Calculated properties

| Formula | Symmetry | Case | Theory | Harmonic vibrational wavenumber [cm^-1] |
|---|---|---|---|---|
| wurtzite AlN | P63mc | Ga on Al's site next to interstitial H, charge -1, Cs symmetry, local vibrational mode: the highest of 3 | HSE06 at r2SCAN's lattice | 1687 |